At the r2SCAN+rVV10 level, the BaTiO<sub>3</sub>(010) [Amm2]/SrTiO<sub>3</sub>(100) [Pm-3m] interface, lattice match 3 shows an interface separation energy of 1.24 J/m², a minimum distance across the interface d<sub>min</sub> of 1.93 angstrom and a potential step due to the interface dipole of -0.578 eV.
According to r2SCAN+rVV10, the Au(111) [Fm-3m]/Tm<sub>2</sub>O<sub>2</sub>S(0001) [P-3m1] interface (remark: this method failed a lab check: work of separation) has an interface separation energy of 0.738 J/m².
According to r2SCAN+rVV10, Cmcm TiSi2(010) on P4/mmm FePd(100) has an interface separation energy of 3.81 J/m², a minimum distance across the interface d<sub>min</sub> of 2.33 angstrom and a contact potential difference (CPD) of -0.314 eV.
According to r2SCAN+rVV10, the Cs(110) [Im-3m]/CoGe<sub>2</sub>(201) [Cmce] interface has an interface separation energy of 0.930 J/m², a minimum distance across the interface d<sub>min</sub> of 3.45 angstrom and a contact potential difference (CPD) of -2.76 eV.